MS1 gives Y6Zn3AlGa2 (Immm, orthorhombic) (+3.6% uniaxial deformation along [001]) a density of states within about 0.4 eV of the Fermi level of 0.603 states/eV per atom.

r2SCAN+rVV10 predicts that W2NbVTe8 (Imm2) has a density of states within about 0.4 eV of the Fermi level of 0.233 states/eV per atom, a spin polarisation near the Fermi level of -16.38 %, a largest spin moment on one atom of 1.571 μB and an energy of mixing from WVTe4 and WNbTe4 in the P-6m2 structure of -3.855 meV/atom.

HSE predicts that La2Pd4PtAu3Ag2 (Pm, monoclinic) has a density of states within about 0.4 eV of the Fermi level of 0.208 states/eV per atom and an energy of mixing from LaPd2Pt2Ag and LaPd2Au2Ag in the Imm2 structure of -10.86 meV/atom.

r2SCAN+SOC gives Au2InSn7 (P1, triclinic) a density of states within about 0.4 eV of the Fermi level of 0.385 states/eV per atom.

DFT-LDA predicts that NbWRuNi (P-1, triclinic) has a density of states within about 0.4 eV of the Fermi level of 0.768 states/eV per atom.

TM predicts that TaRu (Cmmm, orthorhombic) has a density of states within about 0.4 eV of the Fermi level of 0.829 states/eV per atom.

r²SCAN predicts that RuAu (Fddd, orthorhombic) has a density of states within about 0.4 eV of the Fermi level of 1.038 states/eV per atom and a highest zone-centre vibration of the computed cell of 210.1 cm⁻¹.

SCAN+rVV10 gives CaTi2Ir3 (P4/mmm, tetragonal) a density of states within about 0.4 eV of the Fermi level of 0.513 states/eV per atom.

r2SCAN+D3(BJ) gives TiSn3S6Te2 (P3m1, trigonal) (-4.5% uniaxial deformation along [11-20]) a density of states within about 0.4 eV of the Fermi level of 0.271 states/eV per atom, an energy relative to the unstrained cell of 16.77 meV/atom and a uniaxial stress, positive in tension of -5.100 GPa.

optB86b-vdW gives Zr6In3C2As (Cm, monoclinic) a density of states within about 0.4 eV of the Fermi level of 0.503 states/eV per atom.

vdW-DF3-opt2 predicts that NiPtPd8Bi2 (C2/m) (at 3 GPa) has a density of states within about 0.4 eV of the Fermi level of 0.873 states/eV per atom.

r²SCAN predicts that Gd3InO (P-4m2, tetragonal) has a density of states within about 0.4 eV of the Fermi level of 0.564 states/eV per atom, a shear modulus (Hill average) of 45.09 GPa, a Young's modulus (Hill average) of 114.2 GPa, an elastic constant C11 of 142.3 GPa, an elastic constant C12 of 46.92 GPa and an elastic constant C13 of 53.60 GPa.